First-principles data

Task: estimate the LDA result for Cd3N2 [C2/m] (on the lattice of Ca3N2).
Answer: average DOS within approximately ±0.4 eV of the Fermi level 0.228 states/eV per atom

Q: What does r²SCAN give for Fe6Ge6Ni [Immm]?
A: The magnetic moment is 1.03 Bohr magnetons per atom.